Simulation summary

Task: estimate the r2SCAN + T-matrix and Boltzmann transport result for a N(O) center in alpha-aluminium oxide (BTE-RTA, T = 300 K, n_def = 1 × 10^20 cm^-3, charge q = +5, N relaxed into a vacancy–N_i-like complex, phonon–electron scattering omitted) (remark: this method missed its lab check on dopants that give free carriers; the defect's scattering is probably a little low).
Answer: 50% accumulation frequency of the lattice thermal conductivity 3.5 THz and phonon mean free path Λ corresponding to a normalized cumulative thermal conductivity of 50% 77 nm

Task: estimate the DFT-PBEsol result for nickel at the coincidence-lattice interface of rhodium (111) with the titanium-terminated (111) face of TiN (areal solute density 1/1.00 nm⁻², commensurate 16:13 surface cells, θ = 13.9°, ε(TiN) = -0.4%, -0.4%) (remark: the same calculation in r2SCAN missed its lab check; an idealized interface, with no sites tried inside the TiN; the conductor would break within itself first).
Answer: free-surface minus interface segregation energy per solute atom (Rice-Wang, negative = embrittling), with the solute on the Rh fracture surface 0.15 eV

Task: estimate the PBEsol on rescaled r2SCAN geometries result for a freestanding 0.78-nm-diameter nanowire oriented along the [100] direction of ZrN (zirconium(III) nitride) (Fm-3m) (Zr9N9 per period, 18 atoms in total) (remark: this method missed its lab check on elements' work functions).
Answer: work function 2.15 eV

Task: estimate the scalar-relativistic LDA result for an isolated pair of neutral Al and Cl atoms (lowest electronic state found, head-on collision, by centre-of-mass energy) (remark: not checked against measurements).
Answer: closest-approach distance at 1 eV 1.520 Å, closest-approach distance at 3 eV 1.471 Å, closest-approach distance at 10 eV 1.350 Å, closest-approach distance at 30 eV 1.163 Å, closest-approach distance at 100 eV 0.870 Å and closest-approach distance at 300 eV 0.620 Å

Task: estimate the ωB97M-V//ωB97X-D3(BJ) result for gaseous InH(NH2) (name: amidohydridoindium) (remark: not checked against measurements).
Answer: vertical IP 7.74 eV and vertical electron affinity (VEA) 1.05 eV

Task: estimate the RPBE at r2SCAN's lattice result for a Si(i) center in 4H-carborundum (4H polytype, charge +2, C3v symmetry, atom: the defect's Si, with 3 C and 6 Si as neighbours).
Answer: largest wavenumber from the one-atom partial Hessian (rest of the lattice frozen) 525 1/cm

Task: estimate the RPBE result for Cu diffusion along the (10-12)[1-210] symmetric tilt grain boundary in hcp Ru (remark: the same calculation in r2SCAN missed its lab check).
Answer: solute segregation energy from the preferred site in bulk ruthenium (negative for binding) -0.49 eV

Q: What does r2SCAN+rVV10 give for the reaction Si3H8(g) + H* → SiH3* + Si2H6(g) (exchange with a surface group; the molecule's Si atom gives one of its own H atoms to the leaving group, and takes the surface's) at a surface Si atom on H-covered Si(001)-2×1, strained by −3.0% in its plane (2.22 nm² cell)?
A: The lower bound on the imaginary vibrational wavenumber of the transition state is 42 1/cm.